First-principles data

According to r2SCAN with HSE06 band edges, Mo at the Al position (Mo_Al) in Al7BN8 in #8 (ordered alloy, Wyckoff position 4b, coordinated by 4 N at an average distance of 1.90 Å) (remark: less sure for a partly filled d or f shell; an unsure finite-size correction; the host's gap may be too narrow) has a (2+/3+) triple donor level above the valence band of 1.77 eV and a (2+/3+) triple donor level below the conduction band of 3.31 eV.
According to DD-r2SCAN, Nb at a substitutional site (Nb_Si) in diamond cubic silicon in #227 (most stable geometry for each charge state) has a (-/0) acceptor level above the valence band of 0.56 eV, a dε(0/-1)/dP, referenced to the VBM of -2 meV/GPa and a pressure derivative of the (0/-1) level depth below the conduction-band minimum of -15 meV/GPa. Experiment gives Si (Fd-3m) a defect level below the conduction band of 0.28 eV (for Nb, acceptor, Nb implanted, junction space-charge techniques).
At the dielectric-dependent range-separated hybrid r2SCAN level, freestanding 1T-SnS2 monolayer with one S vacancy (remark: such values missed their lab check) shows a (-/0) acceptor level above the valence band of 3.14 eV, a (-/0) acceptor level below the conduction band of 0.45 eV and a (0/-1) transition level referenced to vacuum of -4.89 eV.
According to DD-RSH-CAM, the Al interstitial (Al_i) in PZT 50/50 in #160 (remark: not converged with the cell's size; a lower state may be missing; this method missed its lab check) has a (+/2+) double donor level above the valence band of 4.04 eV and a (+/2+) double donor level below the conduction band of 0.35 eV.
According to DD-r2SCAN, Cl at the O position (Cl_O) in bixbyite yttrium oxide (most stable geometry for each charge state) (remark: not checked against measurements) has a (-/0) acceptor level above the valence band of 5.92 eV, a dε(0/-1)/dP, referenced to the VBM of 17 meV/GPa and a pressure derivative of the (0/-1) level depth below the conduction-band minimum of 12 meV/GPa.
According to rev-vdW-DF2, substitutional defect Re_Mo in an unsupported 2H-MoS2 sheet one monolayer thick (remark: depends on the cell's size; such values missed their lab check) has a (0/+) donor level above the valence band of 1.23 eV, a (0/+) donor level below the conduction band of 0.50 eV and a (+1/0) transition level referenced to vacuum of -4.93 eV.
According to DD-PBE0 on r2SCAN geometries, an interstitial Ru solute atom in hydrogen-containing amorphous silicon nitride (SiN:H, 20% H) (averaged over cells with only the lowest-energy site of each counted) (remark: not checked against measurements; the glass is a bond-switching model; charge or spin leaves the guest in some cells; the guest binds to a flaw of the glass in some cells; this method may prefer other sites; an electronic state is unsure) has a (3+/4+) transition level above the valence band of 0.27 eV.
At the HSEsol level, a pair made of F at the O position and N at the O position (F_O–N_O) in baddeleyite (zirconia) (most stable geometry for each charge state) (remark: one charge would lose its carrier to a band; not checked against measurements) shows a (-/0) acceptor level above the valence band of 5.25 eV, a dε(0/-1)/dP, referenced to the VBM of 23 meV/GPa and a pressure derivative of the (0/-1) level depth below the conduction-band minimum of -16 meV/GPa.
According to DD-RSH-CAM, Al at the Ge position (Al_Ge) in alpha-germanium telluride in #160 (remark: spin-orbit coupling matters here, and is left out; a charge may not be stable; this method missed its lab check) has a (0/+) donor level above the valence band of 0.11 eV, a (0/+) donor level below the conduction band of 0.43 eV, a (-/0) acceptor level above the valence band of 0.23 eV and a (-/0) acceptor level below the conduction band of 0.31 eV.
According to HSE06, an adatom of As on free-standing monolayer arsenene (buckled honeycomb) (remark: depends on the cell's size; a charge is only barely stable; such values missed their lab check) has a (0/+) donor level above the valence band of 0.06 eV, a (0/+) donor level below the conduction band of 2.21 eV and a (+1/0) transition level referenced to vacuum of -5.79 eV.
At the r2SCAN level, an interstitial Zn impurity in hydrogenated silicon carbonitride dielectric (amorphous SiCN:H, [H] = 39 at.%) (averaged over cells with only the lowest-energy site of each counted) (remark: not checked against measurements; the glass is a bond-switching model) shows a (0/2+) transition level above the valence band of 0.76 eV.
At the DD-r2SCAN level, interstitial Fe in 4H-SiC in P63mc (net spin 3 μB at charge +1 and 2 μB at charge 0, in a metastable form at charge 0) shows a (0/+) donor level above the valence band of 2.30 eV and a (0/+) donor level below the conduction band of 1.20 eV.
At the HSE06 level, Co at the Ti position (Co_Ti) in cubic strontium titanate in #221 (remark: less sure for a partly filled d or f shell; a charge may not be stable; the carriers may be the host's own; the host's gap is unsure; this method missed its lab check) shows a (2+/3+) triple donor level above the valence band of 0.44 eV and a (2+/3+) triple donor level below the conduction band of 2.89 eV.
According to HISS, the H interstitial (H_i) in wurtzite aluminum nitride in #186 (spin-polarized, total moment 0 μB at charge state +1 and 1 μB at charge state 0, not the lowest-energy structure but a metastable one at charge state +1) (remark: one charge is never the lowest (negative U); this method missed its lab check) has a (0/+) donor level above the valence band of 4.55 eV and a (0/+) donor level below the conduction band of 2.07 eV.
According to rev-vdW-DF2, substitutional defect Mg_Mo in an unsupported 2H-MoTe2 sheet one monolayer thick (remark: such values missed their lab check) has a (2-/-) double acceptor level above the valence band of 1.29 eV, a (2-/-) double acceptor level below the conduction band of -0.18 eV and a (-1/-2) transition level referenced to vacuum of -3.79 eV.
At the HSE06 level, Ga at the Nb position (Ga_Nb) in ferroelectric lithium niobate in #161 (remark: the host's gap is unsure) shows a (2+/3+) triple donor level above the valence band of 1.42 eV, a (2+/3+) triple donor level below the conduction band of 3.81 eV, a (2-/2+) transition level above the valence band of 1.70 eV and a (2-/2+) transition level below the conduction band of 3.53 eV.
According to dielectric-dependent range-separated hybrid r2SCAN, substitutional defect Au_Se in an unsupported 2H-MoSe2 sheet one monolayer thick (remark: such values missed their lab check) has a (0/+) donor level above the valence band of 0.97 eV, a (0/+) donor level below the conduction band of 1.47 eV, a (+1/0) transition level referenced to vacuum of -5.02 eV, a (-/0) acceptor level above the valence band of 1.80 eV, a (-/0) acceptor level below the conduction band of 0.64 eV and a (0/-1) transition level referenced to vacuum of -4.19 eV.
According to HSE06 + a hydrogenic model with r2SCAN's band mass, Sc at the Zn position (Sc_Zn) in indium gallium zinc oxide in #160 (remark: less sure for a partly filled d or f shell; the host's gap may be too narrow; this method missed its lab check) has a (0/+) donor level above the valence band of 3.01 eV and a (0/+) donor level below the conduction band of 0.03 eV.
At the DD-RSH-CAM level, interstitial B in Si2ON2 in Cmc21 (remark: a lower state may be missing; the carriers may be the host's own; a charge may not be stable; the host's gap may be too wide; this method missed its lab check) shows a (3-/2-) triple acceptor level above the valence band of 7.07 eV and a (3-/2-) triple acceptor level below the conduction band of 1.04 eV.
At the DD-RSH-CAM level, Pd at the Hf position (Pd_Hf) in monoclinic hafnium oxide (remark: less sure for a partly filled d or f shell) shows a (4-/3-) transition level above the valence band of 6.28 eV and a (4-/3-) transition level below the conduction band of 0.51 eV.
At the HSE06 level, the Ti interstitial (Ti_i) in β-silicon nitride (spin-polarized, total moment 2 μB at charge state 0 and 1 μB at charge state -1, not the lowest-energy structure but a metastable one at charge state -1) (remark: one charge is never the lowest (negative U)) shows a (-/0) acceptor level above the valence band of 5.45 eV and a (-/0) acceptor level below the conduction band of 0.32 eV.
According to HSE06, Sn at the Bi position (Sn_Bi) in Aurivillius-phase strontium bismuth tantalate in #36 (remark: the host's gap is unsure; not checked against measurements) has a (-/+) transition level above the valence band of 2.50 eV and a (-/+) transition level below the conduction band of 1.29 eV.
According to HSE06, Mo at the Ti position (Mo_Ti) in tetragonal perovskite barium titanate (remark: the perfect host is probably unstable at 0 K; less sure for a partly filled d or f shell; the host's gap is unsure) has a (+/2+) double donor level above the valence band of 2.38 eV, a (+/2+) double donor level below the conduction band of 0.99 eV, a (-/+) transition level above the valence band of 2.67 eV, a (-/+) transition level below the conduction band of 0.69 eV, a (3-/-) transition level above the valence band of 2.96 eV and a (3-/-) transition level below the conduction band of 0.40 eV.
According to HSE06, W_i within the layer of freestanding monolayer WSe2 (2H phase) under a biaxial tensile strain of 4% (remark: the same atoms are lower as another defect; such values missed their lab check) has a (-/0) acceptor level above the valence band of 1.50 eV, a (-/0) acceptor level below the conduction band of -0.02 eV and a (0/-1) transition level referenced to vacuum of -4.09 eV.